Q: What does SOGGA give for Fe2Rh5Si in Pbam?
A: The magnetic moment is 1.07 μB/atom.

Q: What does SevenNet-0 (machine-learned potential) give for tetragonal MgNiGa5 in P4/mmm, tetragonal?
A: The minimum optical phonon frequency ω_min at the Γ point (imaginary modes negative) is 35.07 cm^-1.